compound & space group & case & observed & method & remark & result \\
\hline
Be3HgTe4 & P-43m & - & - & GGA-PBEsol & - & average volume per atom 24.9 Å^3/atom \\
Cs2HgSiSe4 & I-42m & - & - & BLYP & without LO-TO splitting & maximum zone-center phonon frequency (no LO-TO splitting) 367 cm^-1 \\
Sr2GeO4 & P21/m & - & - & r2SCAN+D3(BJ) & - & theoretical lowest direct band-gap energy E$_{dir}$ 4.468 eV \\
Al$_{3}$Zn$_{5}$P$_{4}$ & Cm & - & - & HSE & doubtful & energy relative to the composition-weighted average of Al$_{2}$P and Zn$_{2}$P in their P$\bar{3}$m1 forms 14.22 meV/atom \\
Mg$_{7}$ZnO$_{8}$ & Pmmm & - & - & PBEsol+D3 & doubtful: it includes the strain energy of another functional's geometry & formation energy from the elements -2.67 eV/atom \\
NaLiS & F$\bar{4}$3m & - & - & PET-OMAD-S (machine-learned potential) & - & polycrystalline longitudinal sound velocity 5.772 km/s; S-wave velocity of the polycrystalline material 2.547 km/s; Debye temperature from elastic wave velocities 318.7 K \\
SnGeSi & P3m1 & -2% biaxial strain in the (0001) plane & - & r²SCAN & - & unit cell dimension a 4.090 Å; c 10.32 Å; mass density 4.876 g/cm^3; ⟨d$_{NN}$⟩ 2.473 Å; minimum first-shell distance around Si 2.344 Å; maximum first-shell bond length around silicon 2.544 Å \\
Cs2HgFBr3 & Immm & - & - & GGA-PBEsol & - & effective mass of electrons 0.51 mₑ \\
Ni$_{3}$Al$_{2}$Si & P4/mmm & - & - & BEEF-vdW & - & formation energy from the elements -0.57 eV/atom \\
InGaPAs & P3m1 & biaxially strained by -1.6% in the (10$\bar{1}$0) plane & - & HSE & - & average volume per atom 23.8 Å^3/atom \\
IrCuAl$_{4}$ & I422 & - & - & rSCAN & - & density of states within about 0.2 eV of the Fermi energy 0.336 states/eV per atom \\
L12 CrPt$_{3}$ & - & biaxially strained by +1.5% in the (001) plane & unstrained CrPt3 (Pm-3m): ordered moment = 2.22 μB (for Cr, 300 K, ordered alloy) & r²SCAN & - & density of states within about 0.2 eV of the Fermi energy 1.274 states/eV per atom; avg. Fermi velocity v$_{F}$ 3.051 10⁵ m/s; spin polarization around the Fermi energy 50.04 %; max. atomic spin moment m$_{s}$ 3.217 μB; E$_{strained}$ − E$_{unstrained}$ 5.839 meV/atom; average of the two in-plane principal stresses (tension taken as positive) 4.035 GPa \\